Simulation summary

crystal, space group, system, theory, remark, result
Pca2₁ Hf₀.₇₅Zr₀.₂₅O₂ with 6.25% Ge on the cation sites, -, "σ = 0, Hf₂₃Zr₇Ge₂O₆₄ SQS (one configuration), monodomain, direction 1 = longest axis, direction 3 = +P defined from the fluorite structure", r²SCAN+rVV10, not checked against measurements, piezoelectric constant e33 -1.76 C/m²; piezoelectric constant e31 -2.58 C/m²; piezoelectric constant e32 -1.80 C/m²; piezoelectric constant e15 -0.50 C/m²; piezoelectric constant e24 0.77 C/m²
the reaction Ni(tmeda)(C2H5)Cl* → Ni(tmeda)Cl* + C2H5* on Al-terminated Ni2Al3(10-11), -, tmeda: tetramethylethylenediamine, rev-vdW-DF2, this method puts whole depositions too far uphill; a bond is so stretched that an adsorbate may be little more than its pieces; a pose with a barely broken bond is lower, reaction energy (each species adsorbed separately) -1.72 eV
H_i near the Al₂O₃/In₀.₅Ga₀.₅As(110) interface, -, "0.1 Å into the In0.5Ga0.5As from interface 2, the lower (110) face of In0.5Ga0.5As against Al2O3, bonded to 1 As at charge +1, bonded to 1 Ga at charge -1", HSE06, one site in one model, "net spin moment (charge state 0) 1 μB; length of the H atom's shortest bond, to Ga (charge state 0) 1.583 Å; intrinsic atomic orbital (IAO) charge of the H atom (charge state 0) -0.14 e; largest Hirshfeld spin of one atom, on As (charge state 0) 0.65 μB"
baddeleyite-type hafnium oxide, -, "Va(Hf)–Hᵢ pair, N↑ − N↓ equivalent to 0 μB at q = +1 and 1 μB at q = 0, higher-lying local minimum at q = 0", HISS, "a lower electronic state was found; the carrier changes its orbital on the way; one vibration describes it poorly; from an extrapolated curve; such barriers missed their lab check, and real ones can be far lower", classical capture barrier from the configuration-coordinate curves (electron capture at charge +1) 0.02 eV
H-terminated AlN(000-1), -, "reaction GaH(g) + H* → GaH2* (insertion in a surface bond) at a surface N atom, θ_H = 0.75 ML, cell area 1.00 nm²", r²SCAN+rVV10, not checked against measurements, activation barrier (from the adsorbed state) 1.26 eV; transition-state energy (relative to the separated reactants) -0.31 eV; reverse barrier 1.51 eV
TiC, Fm-3m, "cleavage on the (210) plane, cut between atomic planes 0.97 Å apart, with Ti and C outermost on both sides", PBEsol on rescaled r²SCAN geometries, not checked against measurements, "rigid work of separation (both faces together, unrelaxed) 6.92 J/m²; peak traction (in rigid separation, estimated at r2SCAN's peak opening) 45.8 GPa"
Nb adatom on Cu(100), -, -, transition-state theory on PBEsol with r²SCAN+rVV10's prefactor, "the same calculation in r2SCAN+rVV10 missed its lab check on barriers; the prefactor is assumed, and may be tenfold off", rate per path of exchange with a surface atom (25 °C) 180 s⁻¹; rate per path of exchange with a surface atom (100 °C) 21000 s⁻¹; rate per path of exchange with a surface atom (250 °C) 4.5e+06 s⁻¹; rate per path of exchange with a surface atom (400 °C) 8.9e+07 s⁻¹
rutile titanium dioxide, -, Er(Ti), DD-RSH-CAM, this method missed its lab check; 4f levels left out, transition level below conduction band (+1/-1) 3.19 eV
silicon-I, -, "Ga(Si)–Feᵢ pair, spin-polarized, total moment 4 μB at charge state +1 and 3 μB at charge state 0", HSE06, such values missed their lab check, "relaxation energy (charge +1, from the geometry of charge 0) 0.08 eV; Huang Rhys factor (charge +1, from the geometry of charge 0) 4.0; effective phonon energy (charge +1, along the +1/0 configuration coordinate) 19 meV; relaxation energy (charge 0, from the geometry of charge +1) 0.09 eV; Huang Rhys factor (charge 0, from the geometry of charge +1) 4.2; effective phonon energy (charge 0, along the +1/0 configuration coordinate) 21 meV"
"aqueous conversion of [Zr(H3SiO4)2(OH)3(H2O)]⁻ (distorted octahedral, singlet, ligand bound by 2 O, protonated at O ×6) to [Zr(H3SiO4)2(OH)3(H2O)]⁻ (octahedral, singlet, ligand bound by 2 O, protonated at O ×6)", -, "ligand, in any protonation state: silicate", r²SCAN-D4/SMD//B3LYP-D4 with no outer waters, not checked against measurements, standard Gibbs energy change at 25 °C -7.5 kJ/mol
a Ge vacancy near the interface of SiO2 on Si0.5Ge0.5(001) strained to Si, -, "9.1 Å into the Si0.5Ge0.5 from interface 2, at a site bonded to 2 Ge + 2 Si", r²SCAN, one site in one model; shallow levels aren't counted; a nearby site is lower; a lower state of another sort isn't counted, stable charge with the Fermi level at the VBM of Si0.5Ge0.5 -1 e; stable charge with the Fermi level at the CBM of Si0.5Ge0.5 -2 e
Sc diffusion along the coincidence interface of Rh(111) with Ti-terminated TiN(111), -, "matched at 16:13 surface cells, rotated by 13.9°, TiN strained by -0.4% and -0.4%", PBEsol, "the same calculation in r2SCAN missed its lab check; an idealized interface; metastable, as the host can rebuild around the defect", segregation energy from its most stable site in bulk Rh (negative if bound) -0.06 eV
reaction Ti(NH3)CpCl* → TiCpCl* + NH3* on N/Ti-terminated TiN(100), -, -, harmonic transition-state theory on r²SCAN+rVV10//rev-vdW-DF2, the same calculation in rev-vdW-DF2 missed its lab check on barriers, "log10 of the forward rate constant in s⁻¹ (200 °C) 12.2; log10 of the forward rate constant in s⁻¹ (300 °C) 12.4; log10 of the forward rate constant in s⁻¹ (400 °C) 12.5; log10 of the backward rate constant in s⁻¹ (300 °C, per site at unit coverages) 10.2"
ScF₃(100) slab at its fivefold-coordinated site, -, "ligand transfer F* + HCOOH → HCOO* + HF, which hands HCOO to a top Sc atom (originally bonded to 5 F), 1.62 nm² supercell", RPBE//r²SCAN+rVV10, not checked against measurements, "adsorption energy before reaction (negative if bound) -0.99 eV; reaction energy (from the separated reactants to the adsorbed products, before desorption) -0.40 eV; reaction energy (from the separated reactants to the separated products, in the surface's lowest form found) -0.22 eV"
α-AlF3(01-12) with one added AlF3 unit, -, "ligand transfer F* + In(CH3)3 → CH3* + InF(CH3)2, which hands CH3 to the added Al atom (originally bonded to 5 F), 1.92 nm² cell", r²SCAN+rVV10, the saddle covers only part of the step, C-Al distance at the transition state (a bond that the reaction forms) 2.56 Å; In-F distance at the transition state (a bond that the reaction forms) 2.33 Å; In-C distance at the transition state (a bond that the reaction breaks) 2.29 Å; F-Al distance at the transition state (a bond that the reaction breaks) 1.70 Å; lower bound on the transition state's imaginary frequency 116 cm-1
tantalum carbide, "Fm-3m, cubic", "In diffusion by exchange with a vacancy, substituting for C, as a complex with a vacant C site", r²SCAN, -, Bader charge of In (at the transition state) -0.28 e; magnetic moment of In (at the transition state) 0 μB; relaxation volume (at the transition state) 22.1 Å³; shortest In-C distance (at the transition state) 2.09 Å; shortest In-Ta distance (at the transition state) 2.50 Å